Simulation summary

According to HSE06, W on Hf's site next to a vacancy of Zr in HfZrO4 (space group Pc) (an ordered alloy) (remark: the host may rearrange around W_Hf–v_Zr(+1); the host may rearrange around v_Zr(-1); v_Zr can rearrange into a lower defect; a level of W_Hf–v_Zr may be missing) has a binding energy (positive if they attract) (W_Hf(+2) + v_Zr(-1) → W_Hf–v_Zr(+1)) of 0.93 eV.